First-principles data

Pt substituting for Co (12-fold site) in YCo9Si2 [I41/amd] (1 in 18) was studied in N12 (remark: doubtful: it includes the strain energy of another functional's geometry), where its substitution energy E_sub equals -0.60 eV. The point defect Ba_Sr in Mg11PtSr [#12] (1 in every 4 substituted) was studied in OFR2 (remark: doubtful: it includes the strain energy of another functional's geometry), where its substitution energy E_sub equals 0.04 eV. The point defect I_Se in ordered CdSe0.4Te0.6 [#8] (1 in every 6 substituted) was studied in DFT-r2SCAN, where its substitution energy E_sub equals 1.16 eV. Within DFT-HSE06, Mo substituting for V in VCo3 [Pm-3m] (1 in 8) is found to have a substitution energy E_sub of 1.13 eV.